Computed values

GdSbO4 (P2/c) was studied in HSE12s, where its theoretical bandgap equals 4.9 eV.
Within HSE06+D3, CH4N2O (Pnma) is found to have a theoretical bandgap of 6.9 eV.
Sn3Pd7 (C2/m) (biaxial ε_∥ = +3%, (001) plane) was studied in MN15-L, where its theoretical bandgap equals 0.0 eV.
Mn2Mg2S3Te (R3m) was studied in hybrid DFT (HSE06), where its theoretical bandgap equals 1.9 eV.